Within HSE, an added O atom (bonded to 2 Si at 1.61 to 1.79 Å with an angle of 148°; 2.6 Å into the amorphous Si3N4 from the interface) at interstitial O (charge -2; 2.6 Å into the amorphous Si3N4 from the interface) in a stack of SiO2-on-Si3N4 structure (remark: one small model of the interface) is found to have an intrinsic-atomic-orbital (IAO) charge of O (ground state) of -0.93 e.